Simulation summary

crystal; space group; case; functional; remark; result
Ni3Ag3Sn2; P-4m2; biaxially strained by -1% in the (110) plane; GGA-PBE; -; density of electronic states g(E) within roughly 0.2 eV on either side of the Fermi level 0.533 states/eV per atom
HfNbO4; P-4m2; biaxially strained by +1% in the (001) plane; GGA-PBE; doubtful: the average over energy may be far from the value at the Fermi level itself, and can even change the other way; density of electronic states g(E) within roughly 0.2 eV on either side of the Fermi level 0.660 states/eV per atom
CaCoNiAs2; I-4m2; (110) in-plane biaxial strain of +2%, no out-of-plane cell relaxation; DFT-LDA; -; "density of electronic states g(E) within roughly 0.2 eV on either side of the Fermi level 0.893 states/eV per atom; DOS spin polarization near EF -20.01 %; largest atomic spin magnetic moment 0.369 μ_B"
MnFe2; P-3m1; biaxially strained by -1% in the (0001) plane; r²SCAN; -; "density of electronic states g(E) within roughly 0.2 eV on either side of the Fermi level 0.821 states/eV per atom; DOS spin polarization near EF 48.65 %; largest atomic spin magnetic moment 2.438 μ_B"
PbSnCTe; R3m; -; optB88-vdW; doubtful; density of electronic states g(E) within roughly 0.2 eV on either side of the Fermi level 0.230 states/eV per atom
Pt2O; P-3m1; -; r²SCAN; doubtful; density of electronic states g(E) within roughly 0.2 eV on either side of the Fermi level 0.083 states/eV per atom
ordered Si0.5Ge0.25Sn0.25; Pmma; +1.6% strain applied along the [100] axis; GGA-PBE; -; "density of electronic states g(E) within roughly 0.2 eV on either side of the Fermi level 0.080 states/eV per atom; E_strain 1.476 meV atom⁻¹; longitudinal stress in uniaxial tension (+) or compression (−) 1.416 GPa"
L10 PtPd; P4/mmm; -0.75% biaxial strain in the (001) plane; PBE+SOC; -; "density of electronic states g(E) within roughly 0.2 eV on either side of the Fermi level 1.666 states/eV per atom; mean magnitude of the group velocity on the Fermi surface 3.097 10⁵ m/s"
Sc4IrCuZn2; R-3m; cell parameters taken from Lu4IrCuZn2; optB88-vdW; -; density of electronic states g(E) within roughly 0.2 eV on either side of the Fermi level 0.629 states/eV per atom
ZrNb2MoN4; P-3m1; biaxially strained by -1% in the (11-20) plane; DFT-LDA; doubtful: the k-mesh, or the interpolation on it, may be too coarse; density of electronic states g(E) within roughly 0.2 eV on either side of the Fermi level 0.386 states/eV per atom
Hf2Au3In3; Amm2; -; r²SCAN; -; density of electronic states g(E) within roughly 0.2 eV on either side of the Fermi level 0.447 states/eV per atom
rocksalt ZrC; -; (110) in-plane biaxial strain of +2.4%, no out-of-plane cell relaxation; PW91; -; "density of electronic states g(E) within roughly 0.2 eV on either side of the Fermi level 0.158 states/eV per atom; mean magnitude of the group velocity on the Fermi surface 5.445 10⁵ m/s"
Hf2Ag; I4/mmm; -; GGA-PBEsol; -; "density of electronic states g(E) within roughly 0.2 eV on either side of the Fermi level 0.416 states/eV per atom; mean magnitude of the group velocity on the Fermi surface 4.682 10⁵ m/s"
CuBiH4; Cmmm; -; GGA-PBE; -; density of electronic states g(E) within roughly 0.2 eV on either side of the Fermi level 0.191 states/eV per atom
LaGa2; P6/mmm; -; r²SCAN; -; "density of electronic states g(E) within roughly 0.2 eV on either side of the Fermi level 0.448 states/eV per atom; mean magnitude of the group velocity on the Fermi surface 5.201 10⁵ m/s"
PtNiSi; F-43m; under an applied pressure of 10 GPa; GGA-PBEsol; -; "density of electronic states g(E) within roughly 0.2 eV on either side of the Fermi level 0.561 states/eV per atom; mean magnitude of the group velocity on the Fermi surface 7.089 10⁵ m/s"
ThOs2Si2; I4/mmm; +3% uniaxial strain along [001]; r²SCAN; -; "density of electronic states g(E) within roughly 0.2 eV on either side of the Fermi level 0.525 states/eV per atom; E_strain 10.35 meV atom⁻¹; longitudinal stress in uniaxial tension (+) or compression (−) 5.971 GPa"
Fe3Co2Ni; P-3m1; +2.25% biaxial strain in the (0001) plane; GGA-PBEsol; -; "density of electronic states g(E) within roughly 0.2 eV on either side of the Fermi level 1.235 states/eV per atom; DOS spin polarization near EF -75.19 %; largest atomic spin magnetic moment 2.741 μ_B; average in-plane stress (tensile positive) 8.797 GPa"
Fe2CoNi5; Pmmm; biaxially strained by -2.4% in the (100) plane; GGA-PBE; -; "density of electronic states g(E) within roughly 0.2 eV on either side of the Fermi level 0.666 states/eV per atom; DOS spin polarization near EF -55.47 %; largest atomic spin magnetic moment 2.755 μ_B"
TiNiSi4; R-3m; -; GGA-PBEsol; -; density of electronic states g(E) within roughly 0.2 eV on either side of the Fermi level 0.343 states/eV per atom
WVS4; P-6m2; +1% strain applied along the [1-100] axis; PBE+D3(BJ); -; "density of electronic states g(E) within roughly 0.2 eV on either side of the Fermi level 0.303 states/eV per atom; DOS spin polarization near EF -39.80 %; largest atomic spin magnetic moment 0.704 μ_B; E_strain 1.004 meV atom⁻¹; longitudinal stress in uniaxial tension (+) or compression (−) 2.027 GPa"
1T-NbTe2; P-3m1; -; vdW-DF-C09; -; "density of electronic states g(E) within roughly 0.2 eV on either side of the Fermi level 0.673 states/eV per atom; mean magnitude of the group velocity on the Fermi surface 4.387 10⁵ m/s"
TiVCl6; P-31m; -1.6% uniaxial strain along [0001]; vdW-DF-cx; -; "density of electronic states g(E) within roughly 0.2 eV on either side of the Fermi level 0.686 states/eV per atom; DOS spin polarization near EF 76.70 %; largest atomic spin magnetic moment 1.764 μ_B"
CoGe; P63/mmc; -; LAK; -; density of electronic states g(E) within roughly 0.2 eV on either side of the Fermi level 0.884 states/eV per atom
TaPF; P3m1; -; PBE+D3(BJ); -; "density of electronic states g(E) within roughly 0.2 eV on either side of the Fermi level 0.633 states/eV per atom; mean magnitude of the group velocity on the Fermi surface 3.812 10⁵ m/s"
InGaCuO4; R3m; +1.5% [11-20] uniaxial strain, lateral dimensions fixed; GGA-PBEsol; -; "density of electronic states g(E) within roughly 0.2 eV on either side of the Fermi level 0.307 states/eV per atom; DOS spin polarization near EF -86.05 %; largest atomic spin magnetic moment 0.592 μ_B"
Sr2RuSnO6; I4/m; +1.2% strain applied along the [100] axis; vdW-DF-C09; not the ground state; "density of electronic states g(E) within roughly 0.2 eV on either side of the Fermi level 0.439 states/eV per atom; DOS spin polarization near EF -98.87 %; largest atomic spin magnetic moment 1.349 μ_B"
Ti3MoCN; Imm2; +3% uniaxial strain along [010], other dimensions held; AM05; -; density of electronic states g(E) within roughly 0.2 eV on either side of the Fermi level 0.467 states/eV per atom
SrCuSb; P63/mmc; +2% strain applied along the [0001] axis; MS2; doubtful; density of electronic states g(E) within roughly 0.2 eV on either side of the Fermi level 0.109 states/eV per atom
CsCl-type RuTa; -; -; WC; -; "density of electronic states g(E) within roughly 0.2 eV on either side of the Fermi level 1.491 states/eV per atom; mean magnitude of the group velocity on the Fermi surface 3.488 10⁵ m/s"
CuSnO2; P4mm; biaxially strained by -1% in the (001) plane; rev-vdW-DF2; doubtful; density of electronic states g(E) within roughly 0.2 eV on either side of the Fermi level 0.292 states/eV per atom
hcp Cd; P63/mmc; biaxially strained by +2% in the (0001) plane; r²SCAN; -; "density of electronic states g(E) within roughly 0.2 eV on either side of the Fermi level 0.250 states/eV per atom; average in-plane stress (tensile positive) 2.321 GPa"